DFT results

CuScAlSe$_{2}$Te$_{2}$ (space group No. 5)
functional: DFT-PBEsol
D(E) averaged from about 0.2 eV below to about 0.2 eV above E$_{F}$: 0.190 states/eV per atom

tantalum(IV) selenide (space group No. 166), +0.8% (0001) biaxial strain
functional: optB88-vdW
D(E) averaged from about 0.2 eV below to about 0.2 eV above E$_{F}$: 0.593 states/eV per atom
Fermi velocity averaged over the Fermi surface: 4.545 10⁵ m/s

NiZn$_{7}$ (space group No. 225), -1.2% (111) biaxial strain
functional: DFT (LDA)
D(E) averaged from about 0.2 eV below to about 0.2 eV above E$_{F}$: 0.264 states/eV per atom

MoB (space group I41/amd), at 10 GPa
functional: vdW-DF-cx
D(E) averaged from about 0.2 eV below to about 0.2 eV above E$_{F}$: 0.314 states/eV per atom

TiZrCoSi$_{2}$ (space group No. 12)
functional: DFT (r2SCAN)
D(E) averaged from about 0.2 eV below to about 0.2 eV above E$_{F}$: 0.689 states/eV per atom

Ti$_{6}$C$_{3}$N (space group No. 5)
functional: SOGGA
D(E) averaged from about 0.2 eV below to about 0.2 eV above E$_{F}$: 0.487 states/eV per atom

Mo$_{2}$Co$_{5}$Ni (space group No. 38)
functional: DFT (r2SCAN)
D(E) averaged from about 0.2 eV below to about 0.2 eV above E$_{F}$: 0.668 states/eV per atom
spin polarisation in the vicinity of the Fermi level: 23.06 %
maximum site-projected spin moment: 1.004 Bohr magnetons

Rh5Ge (space group C2/m)
functional: rMS-RPBEl
D(E) averaged from about 0.2 eV below to about 0.2 eV above E$_{F}$: 1.114 states/eV per atom

WMn2Ge (space group P4/mmm), +2.25% biaxial strain in the (001) plane
functional: WC
D(E) averaged from about 0.2 eV below to about 0.2 eV above E$_{F}$: 0.512 states/eV per atom
Fermi velocity averaged over the Fermi surface: 3.143 10⁵ m/s
strain energy E$_{s}$: 17.55 meV/atom
mean in-plane stress σ$_{∥}$ (positive = tensile): 9.227 GPa

YCuZnAl$_{2}$ (space group No. 107)
functional: r²SCAN+rVV10
D(E) averaged from about 0.2 eV below to about 0.2 eV above E$_{F}$: 0.347 states/eV per atom

SnGe (space group No. 38), uniaxial strain ∥ [100]: -1.5%
functional: rSCAN
D(E) averaged from about 0.2 eV below to about 0.2 eV above E$_{F}$: 0.375 states/eV per atom

Ta$_{7}$Mo (space group No. 139), +1.5% (001) biaxial strain
functional: DFT (LDA)
D(E) averaged from about 0.2 eV below to about 0.2 eV above E$_{F}$: 1.219 states/eV per atom